Crystal, Case, Functional, Remark, Result
crystalline NiW on amorphous HfSiO4, -, r2SCAN, a learned potential made the glass, separated-electrode WF 4.538 eV; work of separation with slabs frozen at the interface geometry 1.901 J m⁻²
Pnma YCrO3(001) on P-4m2 Ga2AsP(100) [zincblende (110)], -, r²SCAN+rVV10, -, ideal work of separation 1.55 J m⁻²; shortest distance across the interface 1.97 Å; potential step due to the interface dipole -1.25 eV
Y2Si2O7(010) covered by body-centered cubic W(110), -, r²SCAN+rVV10, this method failed a lab check: work of separation, ideal work of separation 1.10 J m⁻²
Nb0.9Mg0.1O1.43N0.61/GaN gate stack, -, r²SCAN with hybrid band edges, a learned potential made the glass, valence-band offset ΔE_v (barrier for holes) 0.01 eV
CdZnTe2(100) [zincblende (110)]/SrAl4O7(001) heterojunction, -, r²SCAN+rVV10 with HSE06 band edges, -, valence-band offset (CdZnTe2 minus SrAl4O7) 2.60 eV; conduction-band offset (CdZnTe2 minus SrAl4O7) -1.46 eV
HfO2 with a Co3Pt metal gate, -, r²SCAN with HSE06 band edges, a learned potential made the glass; doubtful, p-type SBH 3.347 eV
sulfur substituted for germanium or silicon at the interface of Si0.5Ge0.5 grown on Si(111), 1.95×10¹⁴ atoms/cm², r2SCAN, the alloy is an ordered stand-in, "substitutional impurity energy in the bulk of the silicon, referenced to the principal interfacial site 0.07 eV; energy at the substitutional site in the sixth Si atomic layer relative to the main interface site 0.07 eV; E(Si site, 3rd atomic layer of Si) − E(main interface site) 0.07 eV; substitutional impurity energy in the second atomic plane of silicon, referenced to the principal interface site 0.00 eV; E(Si site, 1st atomic layer of Si) − E(main interface site) 0.10 eV; relative energy (Si site in bulk-like Si0.5Ge0.5 vs. main interface site) 0.17 eV"
InGaN2(010) [wurtzite (10-10)]/MgNb2O6(100) heterojunction, -, r²SCAN+rVV10 with HSE06 band edges, -, valence-band offset (InGaN2 minus MgNb2O6) 2.17 eV; conduction-band offset (InGaN2 minus MgNb2O6) -1.42 eV
Ti9Se2(010) covered by Ti3AlN(110), -, r²SCAN+rVV10, -, ideal work of separation 3.22 J m⁻²; shortest distance across the interface 2.53 Å; Φ(Ti3AlN) − Φ(Ti9Se2) -0.57 eV
amorphous Al0.6Hf0.4O1.7 on GaP, -, dielectric-dependent PBE0, a learned potential made the glass; this method failed its lab check, calculated insulator bandgap E_g 6.811 eV
Cd(0001)/SrO-terminated SrTiO3(001), -, r²SCAN+rVV10, -, interfacial distance 2.90 Å
Ir(111)/Nb2O5(111), -, r²SCAN+rVV10, -, interfacial distance 1.93 Å
Nb2O5(100) covered by LaRh2(111), -, r²SCAN+rVV10, this method failed a lab check: work of separation, ideal work of separation 1.81 J m⁻²
In(101)/Ta-terminated ε-TaN-type TaN(0001), -, r²SCAN+rVV10, -, ideal work of separation 3.52 J m⁻²; W_ad (capped at 2γ_metal) 1.03 J m⁻²; Young–Dupré contact angle 0 °; interfacial distance 2.08 Å
Fd-3m Si(110) on Pnma LaCrO3(001), -, r²SCAN+rVV10 with HSE06 band edges, -, valence-band offset (Si minus LaCrO3) 2.28 eV; conduction-band offset (Si minus LaCrO3) -1.01 eV
ScCo/diamond(110) interface, -, r²SCAN with HSE06 band edges, this method failed its lab check, n-type SBH 4.23 eV; p-type SBH 1.06 eV